Computed values

Formula, Symmetry, System, Functional, Remark, Result
elementary step CH2C(C)C(CH)CH2* + O* → CH2C(C)C(C)CH2* + OH* on Ru(10-15), -, -, rev-vdW-DF2, not checked against measurements, reaction energy with each species adsorbed separately -0.04 eV
monoclinic (P21/c) HfO2 with Er on 6.25% of the cation sites and compensating vacancies on 1.56% of the O sites, -, "clamped to the polar phase's (111) plane at -2% biaxial strain, in its own lowest orientation, one quasi-random Hf30Er2O63 cell", r2SCAN+rVV10, the monoclinic phase is strongly distorted, mean Bader charge on Er atoms 2.22 e; mean Bader charge on Hf atoms 2.72 e; mean Bader charge on O atoms -1.37 e
rutile TiO2, -, "(001) film strained 25% of the way to the lattice of WO2, space group I-4", DD-PBE0 on r2SCAN+rVV10 geometries, not checked against measurements; its symmetry isn't settled, calculated band-gap energy 3.11 eV
Ni2CaGe2, "I4/mmm, #139", geometry optimized at the r²SCAN level, r2SCAN with spin–orbit coupling + Boltzmann transport with a constant relaxation time, the same calculation in r2SCAN missed its lab check on Hall coefficients for a constant mean free path, "low-field Hall coefficient R0 for H ∥ a at T = 295 K 1.38 ×10⁻¹⁰ m³/C; low-field ordinary Hall coefficient RH at 295 K for B ∥ c 0.470 ×10⁻¹⁰ m³/C; 295 K ordinary Hall coeff. (low field, avg. over directions, − for electrons, + for holes) 1.08 ×10⁻¹⁰ m³/C"
monoclinic hafnium(IV) oxide, -, "magnesium-on-hafnium substitution, total spin moment of 1 μB in the -1 charge state and 0 μB in the -2 charge state", HISS, "one charge is never the lowest (negative U); the carrier changes its orbital on the way; the host also self-traps holes; from an extrapolated curve; such barriers missed their lab check, and real ones can be far lower", "hole capture barrier Eb (classical, CCD, initial charge state q = -2) 0.00 eV"
perovskite SrHfO3 with 1 Al for Hf and 1 interstitial H in 8 formula units, -, "lowest arrangement found, stress-free, space group P1, pseudocubic axes a ≤ b ≤ c, single domain at 0 K and fixed strain", r2SCAN+rVV10 with PBEsol's Born charges and ε∞, not checked against measurements, dielectric constant along c between fields of ±1 MV/cm 29.2; induced dipole moment per unit volume along c in a 1 MV/cm field 2.50 μC/cm2; ESD at 1 MV/cm along c 1.25 J/cm³
CH3C(O)O on Cu(111), -, -, rev-vdW-DF2, this method missed its lab check, "formation energy relative to CH4(g), H2O(g) and H2(g) 1.71 eV"
reaction Mo(CH2CHCH2)Cp(CO)2* + O* → Mo(CH2CHCH2)(CO)2* + cyclo[CH(O)CHCHCHCH]* on Mo(321), -, -, rev-vdW-DF2, this method puts whole depositions too far uphill, reaction energy with each species adsorbed separately 0.43 eV
gaseous Zr(OH)3, -, name: trihydroxozirconium, binary-encounter-Bethe (BEB) theory on Hartree-Fock orbitals with an ωB97M-V threshold, not checked against measurements; Hartree-Fock's electronic state may differ from DFT's, Maxwellian electron-impact ionization rate coefficient at Te = 2 eV 7.7e-16 m³/s; Maxwellian electron-impact ionization rate coefficient at Te = 3 eV 3.5e-15 m³/s; Maxwellian electron-impact ionization rate coefficient at Te = 5 eV 1.6e-14 m³/s; Maxwellian electron-impact ionization rate coefficient at Te = 10 eV 7e-14 m³/s
Re atom dissolved interstitially in amorphous Ru50Ta50, -, "largest-void insertion with ionic relaxation, mean of the per-site values", RPBE on r2SCAN geometries, the same calculation in r2SCAN missed its lab check; a learned potential made the glass; single hops understate the barrier to diffusion, lowest hopping barrier (single jump) 1.37 eV
the Ti vacancy on Al/Ti-terminated L10 TiAl(110), -, ideal cut, RPBE, not checked against measurements; uses lower magnetic states in which it wasn't relaxed, "effective formation energy (stoichiometric bulk reference, 300 °C) 1.03 eV"
reaction GeH3(OH)(g) → GeH3(g) + OH(g), -, -, CCSD(T)//ωB97X-D3(BJ), not checked against measurements, D_0 4.27 eV
the reaction Ni(acac)2(g) + 2 SiH4(g) → NiSi2(s) + 3 C2H2(g) + 4 CO(g) + 8 H2(g), -, acac: acetylacetonate, ωB97M-V with measured sublimation enthalpies and rev-vdW-DF2's formation energy of the solid, this method missed its lab check, enthalpy of reaction at 298 K 9.15 eV
hydroxylated (0001) surface of wurtzite ZnO with 5.6 bridging OH groups per nm², -, "band of the O-H stretch of OH bonded to three Zn (one mode per cell) at the reacting site after the step O-H* + MoO2Cl2 → O-MoO2Cl* + HCl, cell area 1.1 nm²", DFT-PBEsol, "not checked against measurements; the slab has an unscreened polarization field; the product may have lower forms; rough, from few k-points", "IIR per cell (in-plane, x + y) 32 km/mol"
pristine W(110), -, "ordered monolayer of the thiol C12H26S (R-SH → RS* + ½ H2, R = dodecyl)", r2SCAN+rVV10 on rev-vdW-DF2 geometries, this kind of calculation missed its lab check, "surface density that minimises the energy per adsorbed molecule (3.54, 4.04 and 4.72 compared) 4.04 molecules/nm²"
polar Pca2₁ ZrO2 with cation-site fractions of 6.25% Y and 6.25% Nb, -, "-2% biaxially strained (001) film, disorder represented by a single Zr28Y2Nb2O64 SQS, concerted polarization flip via Pbcm as the oxygens pass between cations from one side of their plane to the other", r2SCAN+rVV10, not checked against measurements, ferroelectric switching barrier 111.7 meV per formula unit; end-point energy difference of the switching path (final minus initial) at fixed dopant arrangement 0.4 meV per formula unit; Psp (half the switching charge along c) 64.5 μC/cm2
the aqueous cleavage of the Y-O bond of YCl2(H2O)-OY(OH)2(H2O) (a cluster model of Y2O3) by HF, -, "3 further explicit waters, etchant at 1 mol/L, a path on which the metal first binds the new group", ωB97M-V/SMD//B3LYP-D4, "this method missed its lab check; the metal has fewer neighbors than in many solids, so may react far more easily than its film; the metal may hold too few waters; ωB97M-V's barriers on metals are below measured ones; forms with a further bridge, which can be much lower, were left out", "Gibbs energy of activation at 25 °C taken as the largest increase from the reactants or any preceding minimum 46.1 kJ/mol; log₁₀(k_TST/s⁻¹) per bond (25 °C, [etchant] = 1 M) 4.7"
gas-phase dissociative ionization e⁻ + NbEtF4 → NbF4⁺ + C2H5 + 2 e⁻, -, -, PBE0-D3(BJ)//ωB97X-D3(BJ), not checked against measurements, thermodynamic threshold (T = 0 K) 10.33 eV
acid hydrolysis of the Sc–O bond in the Sc2O3 cluster model Sc(OH)F(H2O)-OSc(OH)2(H2O) by aqueous H3O⁺, -, hydrolysis in 1 M etchant with 3 extra explicit solvent waters, LC-ωPBE-D3(BJ)/SMD//B3LYP-D4, "this method missed its lab check; includes the metal's uptake of water; the metal may hold too few waters; forms with a further bridge, which can be much lower, were left out", "ΔGRC relative to isolated reactants (T = 25 °C) -104.3 kJ/mol; transition-state Gibbs energy with respect to the separated reactants (Sc–O scission, 25 °C) -46.6 kJ/mol; G(product complex) − G(separated reactants) at 25 °C -59.1 kJ/mol"
Os lattice-matched in-plane to an Mg(0001) substrate, -, 2 ML, r2SCAN+rVV10, -, "work function Φ 4.77 eV; min. distance, first deposited layer to substrate magnesium atoms 2.79 Å; abs(ms) per atom in the topmost layer, Hirshfeld partitioning 0.37 Bohr magnetons; top-layer εd relative to EF -1.51 eV"
amorphous indium gallium zinc oxide with an atomic ratio of In:Ga:Zn = 1:1:2, -, "O atom (neighbours Zn at 1.92 Å (which has 4 O), Zn at 2.01 Å (3 O), Zn at 2.07 Å (4 O), Zn at 2.13 Å (4 O); 2.49 Å from the defect) at an O vacancy (charge 0; the missing O was bonded to 1 In and 3 Zn; nearest metals In at 1.6 Å, Zn at 1.8 Å, Zn at 2.3 Å, Zn at 2.4 Å and Ga at 3.6 Å)", r2SCAN ΔSCF, not checked against measurements; a learned potential made the glass, O 1s core-level binding energy shift relative to the O average in the defect-free film 0.46 eV
"Ir-on-Ir(111) thermal ALD recipe (step 1: ethylcyclopentadienyl iridium dicarbonyl, step 2: NH3, step 3: H2)", -, "doses: 10 Pa for 2 s then 100 Pa for 10 s then 100 Pa for 10 s, with 5 s purges", a mean-field microkinetic model on r2SCAN+rVV10//rev-vdW-DF2 (worse than guessing on published processes), "this model missed its lab check; the precursor already loosens a ligand as it lands; the model has no sink for the precursor's carbon, so any that stays limits growth; no sign that the precursor is stable; near this end, may be a numerical spike", maximum ALD window temperature in a 50–400 °C scan 400 °C
clean Si(100) surface with the p(2×2) buckled-dimer reconstruction, -, "one impact of a neutral 5 eV H atom, incident along the normal, on a line that passes 1.79 Å from Si at the top and 0.84 Å from Si 1.4 Å below the top, slab at 0 K", r2SCAN molecular dynamics, "one trajectory, not a mean", minimum projectile–H distance along the trajectory 1.43 Å; minimum projectile–Si distance along the trajectory 1.02 Å
amorphous indium gallium zinc oxide with an atomic ratio of In:Ga:Zn = 2:1:1, -, "In atom (bonded to 5 O; to 6 O without the defect; 2.31 Å from the defect) at an O vacancy (charge 0; the missing O was bonded to 3 In; nearest metals In at 1.7 Å, In at 1.9 Å, In at 2.3 Å, In at 3.1 Å and Ga at 3.3 Å)", DFT (r2SCAN), "such values missed their lab check, which had only other elements; a learned potential made the glass", nuclear quadrupole interaction constant C_Q(¹¹⁵In) 179 MHz; quadrupolar asymmetry parameter ηQ 0.33